At the r2SCAN+rVV10 level, (0001)-oriented wurtzite Ga0.67Sc0.33N between short-circuited silicon-terminated CoSi2(111) electrodes (8 cation planes thick, ordered alloy with zigzag chains of the rarer cation, fluorite-type CoSi2 strained to fit the film, abrupt single-domain model, at the interface that the polarization points away from) (remark: not checked against measurements) shows an interfacial N–Si contact density (N in the film, Si in the electrode) of 8.2 per nm², a shortest N(film)–Si(electrode) distance of 1.80 Å, a mean interfacial bond length between film N and electrode Si of 1.83 Å, an interfacial N–Co contact density (N in the film, Co in the electrode) of 3.5 per nm², a shortest N(film)–Co(electrode) distance of 2.08 Å and a mean interfacial bond length between film N and electrode Co of 2.19 Å.

At the r2SCAN+rVV10 level, the etch step (*Si)2(*SiH)Si(NH2) + H2O(g) → (*Si)2Si(NH2)(OH) + *SiH2 (H2O breaking the Si-Si dimer bond) on (100)-oriented silicon (2×1 surface, 1 NH2 + 1 H on each dimer, all NH2 on one side of the dimer row) (supercell cross-section 1.18 nm²) shows a newly formed Si–O bond distance in the product state of 1.66 Å and a newly formed Si–H bond distance in the product state of 1.48 Å.

According to r2SCAN ΔSCF on HSE06 geometries, a Si atom (bonded to 3 O at 1.59 to 1.85 Å and 1 Ga at 2.51 Å; 1.8 Å from the defect's centre; 0.9 Å into the amorphous SiO2 from the interface) at an N vacancy (charge +1; 0.6 Å into the GaN from the interface) in a stack of GaN(1-100)–SiO2 interface structure (remark: atoms' shifts narrowly missed their lab check; one small model of the interface; atoms move off their sites; the frozen core made Si's shifts 12% too large in test molecules) has a change in the same atom's Si 2p binding energy on introducing the defect of 0.75 eV.

At the r2SCAN ΔSCF on r2SCAN+rVV10 geometries level, a Si atom (in a molecule with no bond to the surface; bonded to 2 H and 2 N) of intact adsorbed SiH2(NEt2)2 on hydroxylated α-Al2O3 (0001) facet with bridge-bonded OH at a surface concentration of 15.3/nm² (at a coverage of 0.73/nm²) (remark: its lab check passed, but had no case like this) shows an EB(Si 2p3/2) (adsorbate-free surface E_vac = 0, calibrated to one experimental line) of 105.34 eV.

At the rev-vdW-DF2 level, atomic Cl on the ferromagnetic Ni(111) surface (2.1 Cl atoms/nm², most stable site) (remark: this method missed its lab check on pure metals) shows a Cl adsorption energy, reference gaseous HCl minus one-half H2, negative = exothermic of -1.40 eV.

At the r2SCAN+rVV10//rev-vdW-DF2 level, the reaction IrCp(CO)2* → Ir(CO)2* + (Cp)* on Ir(211) precovered with 5.5 H per nm² (1.82 nm² cell) (remark: the same calculation in rev-vdW-DF2 missed its lab check on clean surfaces' barriers; the saddle is mainly another motion than the bond's breaking; the clean surface's value is doubtful) shows an ETS(covered) − ETS(clean), both relative to the gas phase of 1.48 eV.

According to r2SCAN+rVV10, antipolar orthorhombic (Pbca) Hf0.5Zr0.5O2 with Mg on 3.12% of the cation sites and compensating vacancies on 1.56% of the O sites (clamped to the polar phase's (001) plane at +1% biaxial strain, in its own lowest orientation, one quasi-random Zr16Hf15MgO63 cell) has a cell volume per cation of 33.54 Å³ and an average biaxial film stress σf (compressive negative) of 2.9 GPa.

According to transition-state theory with Eckart tunneling on ωB97M-V//ωB97X-D3(BJ), the gas-phase protolysis SiCl2I2 + HI → SiClI3 + HCl (remark: this method missed its lab check on rates) has a log10 of the high-pressure-limit rate constant (cm³ molecule⁻¹ s⁻¹) at 100 °C of -39.0, a log10 of the high-pressure-limit rate constant (cm³ molecule⁻¹ s⁻¹) at 200 °C of -33.6, a log10 of the high-pressure-limit rate constant (cm³ molecule⁻¹ s⁻¹) at 300 °C of -30.1 and a log10 of the high-pressure-limit rate constant (cm³ molecule⁻¹ s⁻¹) at 400 °C of -27.7.

At the rev-vdW-DF2 level, the band of the symmetric C-H stretch of CH2 bonded to two C (mixed with the C-H stretch of CH2 bonded to two C; the lower in wavenumber of 2 such; one mode per cell) at the reacting site after the step O-H* + Ir(EtCp)(cod) → O-Ir(cod)* + EtCpH (cod = 1,5-cyclooctadiene) on SiO2(101) (α-cristobalite, 4.9 single silanols/nm²) (supercell cross-section 1.6 nm²) (remark: such values missed their lab check in r2SCAN+rVV10; the product may have lower forms) shows a ν̃_harm of 2908 cm-1.

According to r2SCAN+rVV10, layered hexagonal phase of Zn0.67Mg0.33O with indium on 8.33% of the cation sites and a compensating cation-vacancy concentration of 4.17% of those sites, constrained to stay flat (zero stress, one Zn26Mg16In4O48 special quasirandom structure (SQS)) (remark: not checked against measurements) has an a of 3.474 Å and a c-axis lattice constant of 4.351 Å.

According to PBEsol (partly with r2SCAN force constants) + T-matrix, Zn on Si's site in zinc-blende GeSi (F-43m) (ordered model, charge -2) (remark: not checked against measurements; the real, disordered material conducts heat much less well) has a minimum resonant phonon-scattering frequency, sharp or broad, from the phase shifts δ(ω) of 2.1 THz.

According to r2SCAN, vacancy-mediated migration of hafnium in NiSi (Pnma) (Ni-site species + V_Ni pair, cell setting with b < a < c) (remark: this method missed its lab check; an upper bound) has an activation energy of diffusion at a fixed vacancy concentration of 1.37 eV.

At the LAK on r2SCAN geometries level, an In atom (bonded to 5 O; 3.28 Å from the defect) at an O vacancy holding two H (charge 0; as two H on metals; the missing O was bonded to 2 In and 2 Zn; nearest metals In at 2.1 Å, Zn at 2.2 Å, Zn at 2.4 Å, In at 2.8 Å and Zn at 3.0 Å) in a-In-Zn-O (cation ratio In:Zn = 1:2) (remark: such values missed their lab check, which had only other elements; a learned potential made the glass; includes a lasting rearrangement of the glass) shows a ¹¹⁵In NQCC (C_Q) of 290 MHz.

According to binary-encounter-Bethe (BEB) theory on Hartree-Fock orbitals with an ωB97M-V threshold, gaseous LaEt2(NH2) (name: amidodiethyllanthanum) (remark: not checked against measurements) has an ionization rate constant Kiz for Maxwellian electrons at Te = 2 eV of 1.2e-15 m³/s, an ionization rate constant Kiz for Maxwellian electrons at Te = 3 eV of 7.1e-15 m³/s, an ionization rate constant Kiz for Maxwellian electrons at Te = 5 eV of 3.6e-14 m³/s and an ionization rate constant Kiz for Maxwellian electrons at Te = 10 eV of 1.6e-13 m³/s.

At the PBEsol level, layered hexagonal phase of GaN containing lithium at 4.17% and niobium at 4.17% of the cation sites, constrained to stay flat (zero stress, one Ga44Li2Nb2N48 special quasirandom structure (SQS)) (remark: not checked against measurements) shows an a of 3.317 Å and a c-axis lattice constant of 4.717 Å.

According to r2SCAN with a full core hole, an O atom (neighbours Ga at 1.88 Å (which has 4 O), In at 2.01 Å (4 O), Zn at 2.05 Å (4 O)) in InGaZnO4 in a low-density amorphous state at 5.53 g/cm³ (quenched, defect-free, sample ID 7, 1 eV broadening applied, energy calibrant: measured ZnO peak) (remark: not checked against measurements; a learned potential made the glass) has an O K-edge σ_abs at peak 1 of 5 of 0.37 Mb, a σ_peak (O K-edge, 2nd of 5 peaks) of 0.85 Mb, an absolute height of the 3rd of 5 oxygen K-edge absorption peaks of 0.93 Mb, an oxygen K-edge X-ray absorption cross section at peak 4 of 5 of 0.48 Mb and an oxygen K-edge X-ray absorption cross section at peak 5 of 5 of 0.38 Mb.